{"formula": "C28H26FeN4O18", "sg": "P-1, no. 2", "xc": "r2SCAN+rVV10", "nitrogen 2p occupation number per atom": 3.0, "centre of gravity of the occupied N 2p states with respect to the Fermi energy [eV]": -7.78, "hydrogen 1s occupation number per atom": 0.5, "centre of gravity of the occupied H 1s states with respect to the Fermi energy [eV]": -8.23, "iron 3d occupation number per atom": 6.1, "centre of gravity of the occupied Fe 3d states with respect to the Fermi energy [eV]": -4.64}
{"formula": "Ba3Nb2MoO9", "sg": "P-3m1", "xc": "r2SCAN+U", "barium 5p occupation number per atom": 5.9, "centre of gravity of the occupied Ba 5p states with respect to the Fermi energy [eV]": -13.78, "niobium 4d occupation number per atom": 2.7, "centre of gravity of the occupied Nb 4d states with respect to the Fermi energy [eV]": -6.05, "molybdenum 4d occupation number per atom": 4.1, "centre of gravity of the occupied Mo 4d states with respect to the Fermi energy [eV]": -4.52}
{"formula": "Hg3K2S8Sn2", "sg": "Aea2, no. 41", "xc": "r2SCAN+rVV10", "tin 5p occupation number per atom": 2.0, "sulfur 3p occupation number per atom": 4.8, "barycentre of the filled part of the S 3p band referenced to the valence band edge Ev [eV]": -2.24}
{"formula": "Ba2LaF7", "sg": "P21/c", "xc": "r²SCAN", "fluorine 2p occupation number per atom": 5.7, "barycentre of the filled part of the F 2p band referenced to the valence band edge Ev [eV]": -1.05}